fluorine atom occupying an interstitial hole at the (11-21) twin grain boundary in WC-type TaN (one solute atom per 0.66 nm²) was studied in DFT-PBEsol (remark: not checked against measurements), where its ΔE_seg for the preferred segregation site, vs an interstitial site in bulk TaN (<0 = bound) equals -1.32 eV.